Crystal; System; Theory; Remark; Log10 of the equilibrium fractional coverage by the intact molecule, ignoring reactions (250 °C)
a-SiO2 (4.1 OH/nm²); "tetrakis(ethylmethylamido)hafnium adsorbed on a full inhibitor layer of bis(dimethylamino)dimethylsilane (bound by SiMe2(NMe2)2 + H* → SiC4H12N* + C2H7N; 2.1 per nm²), less one molecule per cell,, 1.45 nm² cell, gas at 10 Pa"; transition-state theory on r²SCAN+rVV10; "not checked against measurements; one patch of a glass that a learned potential made; the reference layer relaxed to a lower form; the slab has a lower form; with estimated vibrations"; -8.9